{"formula": "IrPdSi2", "sg": "Pmn21, no. 31", "xc": "SCAN", "remark": "doubtful: it includes the strain energy of another functional's geometry", "formation energy [eV per atom]": -0.71}
{"formula": "KLiSnS2", "sg": "C2/m", "xc": "PBEsol+D3", "formation energy [eV per atom]": -1.02}
{"formula": "F7In2K", "sg": "Cmmm, no. 65", "xc": "PET-MAD-S 1.6 (machine-learned potential)", "formation energy [eV per atom]": -2.92}
{"formula": "Cu3Al", "sg": "P63/mmc", "xc": "DFT-LDA", "formation energy [eV per atom]": -0.21, "observed": "Cu3Al (phase not stated): formation enthalpy -16.8 kcal/mol (298 K)"}
{"formula": "Cd3NiO4", "sg": "Pmmm, no. 47", "xc": "DFT (PBEsol)", "formation energy [eV per atom]": -0.87}
{"formula": "Cs2HfNa2SSe3", "sg": "P1, no. 1", "xc": "PET-OMAD-S (machine-learned potential)", "formation energy [eV per atom]": -1.27}
{"formula": "Ag2HfLiNaS4", "sg": "P-42m, no. 111", "xc": "AM05", "formation energy [eV per atom]": -0.92}
{"formula": "Ga2InSi", "sg": "Pmmm, no. 47", "xc": "hybrid DFT (HSE06)", "remark": "doubtful: it includes the strain energy of another functional's geometry", "formation energy [eV per atom]": 0.23}
{"formula": "B3Ga4P7", "sg": "R3m, no. 160", "xc": "AM05", "remark": "doubtful: it includes the strain energy of another functional's geometry", "formation energy [eV per atom]": -0.16}
{"formula": "AgCu2Zn", "sg": "P4/mmm, no. 123", "xc": "BLYP", "formation energy [eV per atom]": 0.00}
{"formula": "Sn2WMoSe8", "sg": "P3m1", "xc": "DFT-LDA", "remark": "doubtful: it includes the strain energy of another functional's geometry", "formation energy [eV per atom]": -0.26}
{"formula": "Sr2GeO4", "sg": "P21/m", "xc": "DFT (PBEsol)", "formation energy [eV per atom]": -2.52}
{"formula": "Cu2CdGeS2Se2", "sg": "Fmm2", "xc": "rev-vdW-DF2", "formation energy [eV per atom]": -0.40}
{"formula": "AuCu2", "sg": "C2/m", "xc": "hybrid DFT (HSE06)", "formation energy [eV per atom]": -0.05}
{"formula": "InMgRh2", "sg": "Fm-3m, no. 225", "xc": "TM", "formation energy [eV per atom]": -0.55}
{"formula": "LiAlSe2", "sg": "P-3m1", "xc": "RPA@r²SCAN", "formation energy [eV per atom]": -1.25}
{"formula": "Cu2RuW", "sg": "Amm2, no. 38", "xc": "PET-OMat-S (machine-learned potential)", "formation energy [eV per atom]": 0.22}
{"formula": "GaO6ScW", "sg": "P-31c, no. 163", "xc": "DFT (r2SCAN)", "formation energy [eV per atom]": -2.58}
{"formula": "BiSc3Se6", "sg": "Pm, no. 6", "xc": "DFT-LDA", "formation energy [eV per atom]": -1.36}
{"formula": "Al6As4GaN3", "sg": "R3m, no. 160", "xc": "hybrid DFT (HSE06)", "remark": "doubtful: it includes the strain energy of another functional's geometry", "formation energy [eV per atom]": -0.47}
{"formula": "O6RuSrTe", "sg": "P312, no. 149", "xc": "BEEF-vdW", "formation energy [eV per atom]": -1.60}
{"formula": "CaAgSi3", "sg": "I4mm", "xc": "MS0", "remark": "doubtful: it includes the strain energy of another functional's geometry", "formation energy [eV per atom]": -0.03}
{"formula": "C3NZr4", "sg": "Pm-3m, no. 221", "xc": "DFT (r2SCAN)", "formation energy [eV per atom]": -1.33}
{"formula": "CoCu5", "sg": "P4/mmm, no. 123", "xc": "MACE-MPA-0 (machine-learned potential)", "formation energy [eV per atom]": 0.06}
{"formula": "VGaF6", "sg": "R-3", "xc": "DFT (PBEsol)", "formation energy [eV per atom]": -2.71}
{"formula": "BiI2O2Y", "sg": "P4mm, no. 99", "xc": "DFT-LDA", "formation energy [eV per atom]": -2.26}
{"formula": "V2Zn5Pt", "sg": "C222", "xc": "PET-OMat-S (machine-learned potential)", "formation energy [eV per atom]": -0.08}
{"formula": "Na2Rh", "sg": "Fm-3m, no. 225", "xc": "DFT (PBEsol)", "formation energy [eV per atom]": 0.93}
{"formula": "C3Hf2W", "sg": "P-3m1, no. 164", "xc": "PET-OMat-S (machine-learned potential)", "formation energy [eV per atom]": -0.67}
{"formula": "Pd2YZr", "sg": "Amm2, no. 38", "xc": "PET-MAD-S 1.6 (machine-learned potential)", "formation energy [eV per atom]": -0.78}
{"formula": "BeS2Zn", "sg": "P3m1, no. 156", "xc": "DFT (r2SCAN)", "formation energy [eV per atom]": -1.05}
{"formula": "Li2Tl2STe3", "sg": "C2", "xc": "mBEEF", "formation energy [eV per atom]": -0.62}